Ge1 Si3 (space group P-4m2) was studied in DFT (PBEsol), where its highest zone-centre vibration of the computed cell equals 485.7 cm⁻¹.